Compound; Symmetry; System; Functional; TC (linear response) [K]
Fe₄BAs₂; I4/mcm; transition: Curie; r²SCAN linear response, Monte Carlo; 1281